First-principles data

| formula | case | theory | remark | result |
|---|---|---|---|---|
| amorphous InGaZnO4 of low density (5.53 g/cm³) | O atom (neighbours Ga at 1.90 Å (which has 4 O), Ga at 1.95 Å (4 O), Ga at 1.98 Å (4 O); 2.73 Å from the defect) at an O vacancy holding one H (charge -1; as H on metal; the missing O was bonded to 1 Ga and 3 Zn; nearest metals Zn at 2.0 Å, Ga at 2.2 Å, Zn at 2.5 Å, Zn at 2.5 Å and Zn at 2.7 Å) | r2SCAN ΔSCF | not checked against measurements; a learned potential made the glass; it may ionize in a larger cell; metals trap two of the electrons, and in HSE06 such forms are almost never as stable as charge +1; without the cell's charged background, about 0.2 eV higher per unit of positive charge | O 1s core-level shift (CLS) from the mean O binding energy in the pristine film 0.61 eV |
| SiO2 (amorphous, free surface OH: 1.4 nm⁻²) | etch step (*O)3SiF + HCl(g) → (*O)2SiClF + *OH (HCl breaking the Si-O back bond), reacting Si: initial d(Si-F) = 1.58 Å, d(Si-O) = 1.62, 1.64, 1.66 Å, 1.66 Å bond broken, 1.45 nm² supercell | transition-state theory on HSE06-D3(BJ)//r2SCAN+rVV10 with a ωB97M-V cluster correction | r2SCAN+rVV10 missed its lab check on barriers; one patch of a glass that a learned potential made; one site of one small amorphous model; the surface is metastable, as it has a lower form | decadic logarithm of the barrier-crossing frequency per vacant site in s⁻¹ from the gas at 1 Torr and 25 °C -9.6; decadic logarithm of the barrier-crossing frequency per vacant site in s⁻¹ from the gas at 1 Torr and 250 °C -4.5; decadic logarithm of the barrier-crossing frequency per vacant site in s⁻¹ from the gas at 1 Torr and 600 °C -1.7; log10 of the rate constant in s⁻¹ for reaction from the adsorbed state at 25 °C -4.8; log10 of the rate constant in s⁻¹ for reaction from the adsorbed state at 250 °C 2.1; log10 of the rate constant in s⁻¹ for reaction from the adsorbed state at 600 °C 5.8 |